Computed values

Formula; Space group; Case; Method; Result
Li2Ni3Sb2; R3m; -; DFT (r2SCAN); cell volume per atom 14.6 Å³ per atom
CoNiSi4(201) slab; P4/mmm; NM calculation; DFT (LDA); γ_surf 1.84 J/m²